the reaction 1/2 [RuCl2(CO)3]2(g) + 1/2 Si2H6(g) → Ru(s) + SiCl2(g) + 3 CO(g) + 3/2 H2(g) by rev-vdW-DF2 (remark: this method missed its lab check, putting depositions too far uphill) => electronic reaction energy 2.91 eV, reaction free energy with each gas at 1 bar (200 °C) -0.43 eV, reaction free energy with each gas at 1 bar (300 °C) -1.06 eV, reaction free energy with each gas at 1 bar (400 °C) -1.69 eV